{"formula": "C₆Br₄O₆Ru₂", "sg": "C2/m, no. 12", "xc": "r2SCAN+D3(BJ)", "V/N [Å^3/atom]": 19.3}
{"formula": "Pt₃Fe₄", "sg": "I4/mmm, no. 139", "xc": "DFT-PBEsol", "V/N [Å^3/atom]": 13.1}
{"formula": "Ni₂Cu", "sg": "P-3m1, no. 164", "case": "+1.5% biaxial strain in the (0001) plane", "xc": "r2SCAN-L", "V/N [Å^3/atom]": 11.2}
{"formula": "TiWMn", "sg": "I4mm, no. 107", "xc": "DFT-PBEsol", "V/N [Å^3/atom]": 13.8}